| Compound | Case | Method | Remark | Result |
|---|---|---|---|---|
| methylated amorphous SiO2 (a model of SiOCH), with 2.8 Si-CH3 and 1.4 OH per nm², carrying the product of O-H* + Mo(C6H6)2 → O-Mo(C6H6)(C6H6·H)* | reaction Mo(C6H6)(C6H6·H)* + H2 → MoH(C6H6)* + C6H6·H2, simulation cell cross-section 1.45 nm² | ωB97M-V//r2SCAN+rVV10 | not checked against measurements; one patch of a glass that a learned potential made; the slab may have a lower form | E(adsorbed products) − E(separated reactants) 0.14 eV; reaction energy between isolated reactants and isolated products 1.05 eV; reaction energy from the separated reactants to the separated products, with the surface annealed 0.91 eV; reaction energy for desorption of the gaseous product 0.91 eV |
| bare TiN(100) slab | reaction [CH3O]* + Mo(cht)(CO)3 → [CH3O]Mo(cht)(CO)2* + CO (Mo(cht)(CO)3 = tricarbonyl(cycloheptatriene)molybdenum) at a full inhibitor layer of trimethoxy(propyl)silane (bound by Si(nPr)(OMe)3 → SiC5H13O2* + CH3O*; 1.7 per nm²), less one molecule per cell,, simulation cell cross-section 1.78 nm² | rev-vdW-DF2//r2SCAN+rVV10 | not checked against measurements; a spectator ligand has slipped on or left its metal | E(adsorbed products) − E(separated reactants) -0.42 eV |
| clean W(110) | reaction Si2Cl6 → Si(SiCl3)Cl2* + Cl* at a full inhibitor layer of butanethiol (bound by BuSH → C4H9S* + ½ H2; 6.1 per nm²), less one molecule per cell,, simulation cell cross-section 1.48 nm² | rev-vdW-DF2//r2SCAN+rVV10 | not checked against measurements; from a constrained structure, not a true saddle; the reference layer relaxed to a lower form; the top may be a constrained point on the way into the layer | TS energy relative to separated reactants 0.58 eV; E_a from the adsorbed state 1.04 eV; shift of the transition-state energy by the inhibitor, inhibited less uninhibited surface, each at its best site 1.15 eV |
| clean Ru(0001) | trihydrido(trimethylamine)aluminium adsorbed on a full inhibitor layer of butanethiol (bound by BuSH → C4H9S* + ½ H2; 5.7 per nm²), simulation cell cross-section 1.57 nm² | rev-vdW-DF2//r2SCAN+rVV10 | not checked against measurements | adsorption energy for molecular (undissociated) adsorption, negative if favorable -0.29 eV |
| Cu2O(100) with 5.6 bridging OH per nm² (a model of copper's native oxide) | reaction O-H* + MoO2(acac)2 → O-MoO2(acac)* + Hacac (MoO2(acac)2 = bis(acetylacetonato)dioxomolybdenum), 1.43 nm² cell | rev-vdW-DF2//r2SCAN+rVV10 | not checked against measurements; a structure isn't fully relaxed | E(adsorbed products) − E(separated reactants) -0.84 eV; reaction energy for desorption of the gaseous product 0.23 eV |
| clean Rh(111) | reaction MoO2Cl2 → MoO2Cl* + Cl*, simulation cell cross-section 0.99 nm² | optB88-vdW//r2SCAN+rVV10 | not checked against measurements; its electronic state is in doubt; r2SCAN+rVV10's magnetism here may be an artefact | E(adsorbed products) − E(separated reactants), with the surface annealed -2.56 eV |
| amino-functionalized HfO₂(001) (monoclinic phase, μ-NH₂ coverage 3.8/nm², μ-OH coverage 3.8/nm²) | MoCl5 adsorbed, in-plane cell area 1.06 nm², pressure of the gas 10 Pa | transition-state theory on HSE06-D3(BJ)//r2SCAN+rVV10 | not checked against measurements; the adsorbed molecule has a nearly broken bond; the slab has a lower form | log₁₀ of the equilibrium fractional surface coverage of the undissociated molecule at 250 °C, reactions excluded 0.0 |
| clean Cu(111) | (2,4-dimethylpentadienyl)(ethylcyclopentadienyl)ruthenium adsorbed on a full inhibitor layer of acetic acid (bound by AcOH → C2H3O2* + ½ H2; 6.7 per nm²), simulation cell cross-section 1.48 nm² | r2SCAN+rVV10 | not checked against measurements | adsorption energy for molecular (undissociated) adsorption, negative if favorable -0.44 eV |
| Mo native oxide, modeled as a-MoO₃ with 4.1 OH/nm² | MoCl5 adsorbed on a full inhibitor layer of pyridine (bound by pyridine → C5H4N* + H*; 2.0 per nm²), simulation cell cross-section 1.46 nm² | r2SCAN+rVV10 | not checked against measurements; includes a rearrangement of the surface; its electronic state is in doubt; one patch of a glass that a learned potential made | adsorption energy for molecular (undissociated) adsorption, negative if favorable -2.05 eV |
| (0001) surface of wurtzite CoO bearing 5.7 bridging OH groups per square nanometre, representing cobalt native oxide | reaction Ru(tmm)(CO)3 → Ru(tmm)(CO)2* + CO (Ru(tmm)(CO)3 = tricarbonyl(trimethylenemethane)ruthenium) at a full inhibitor layer of aniline (bound by aniline + OH* → C6H6N* + H2O; 3.6 per nm²), in-plane cell area 1.40 nm², pressure of the gas 10 Pa | transition-state theory on rev-vdW-DF2//r2SCAN+rVV10 | not checked against measurements; from a constrained structure, not a true saddle; this method nearly closes the oxide's gap; with estimated vibrations | log10[k(250 °C)/s⁻¹] for the adsorbed precursor state reacting -10.4 |
| hydroxylated monoclinic ZrO2(-111), with 4.5 bridging OH per nm², carrying the product of O-H* + Mo(NtBu)2(NMe2)2 → O-Mo(NtBu)2(NMe2)* + HNMe2 | H2 adsorbed, in-plane cell area 1.33 nm², pressure of the gas 10 Pa | transition-state theory on ωB97M-V//r2SCAN+rVV10 | not checked against measurements | log₁₀ of the equilibrium fractional surface coverage of the undissociated molecule at 250 °C, reactions excluded -7.6 |
| clean Mo(110) | MoO2Cl2 adsorbed on a full inhibitor layer of butyltrihydroxysilane (bound by Si(nBu)(OH)3 → SiC4H11O3* + ½ H2; 5.2 per nm²), in-plane cell area 1.54 nm², pressure of the gas 10 Pa | transition-state theory on r2SCAN+rVV10 | not checked against measurements; the adsorbed precursor is ionized, so this holds only at about one per cell; the reference layer relaxed to a lower form; with estimated vibrations | log₁₀ of the equilibrium fractional surface coverage of the undissociated molecule at 400 °C, reactions excluded -6.7 |
| bare Si-Co-Si-terminated CoSi₂(111) surface | reaction MoCl5 → MoCl4* + Cl* at a full inhibitor layer of butanethiol (bound by BuSH → C4H9S* + H*; 3.6 per nm²), simulation cell cross-section 1.10 nm² | optB88-vdW//r2SCAN+rVV10 | not checked against measurements; a product has no bond to the surface, and might desorb | E(adsorbed products) − E(separated reactants) -1.65 eV |
| β-Si3N4(0001) with 6.0 OH and 6.0 NH per nm², carrying the product of O-H* + Ru(cymene)(chd) → O-Ru(cymene)(chd·H)* | reaction Ru(cymene)(chd·H)* + H2 → RuH(cymene)* + chd·H2, simulation cell cross-section 1.50 nm² | rev-vdW-DF2//r2SCAN+rVV10 | not checked against measurements; a lower path may exist; the saddle may be that of another motion; the slab has a lower form | E_a from the adsorbed state 0.69 eV; TS energy relative to separated reactants 0.60 eV |
| GaN(0001) with 75% of the surface Ga atoms bearing OH and 25% bearing H₂O | reaction Ru(tmm)(CO)3 → Ru(tmm)(CO)2* + CO (Ru(tmm)(CO)3 = tricarbonyl(trimethylenemethane)ruthenium), in-plane cell area 1.05 nm², pressure of the gas 10 Pa | transition-state theory on r2SCAN+rVV10 | this method missed its lab check on sticking probabilities; the polar slab has an unscreened field; the slab has a lower form | log10 of the site-normalized net reaction rate in s⁻¹ at 150 °C, with competing channels neglected -14.8; log10 of the site-normalized net reaction rate in s⁻¹ at 250 °C, with competing channels neglected -12.0; log10 of the site-normalized net reaction rate in s⁻¹ at 350 °C, with competing channels neglected -10.0; log10 of the site-normalized net reaction rate in s⁻¹ at 450 °C, with competing channels neglected -8.6 |